First-principles data

1. Y2RhGa3, (10-10) film, about 14 Å thick (on the ordered crystal's own axes): DFT (PBEsol) unit-cell edge length a 5.447 Å, lattice parameter b 8.512 Å, ⟨dNN⟩ 2.749 Å, thickness d from the bottommost to the topmost atom 12.78 Å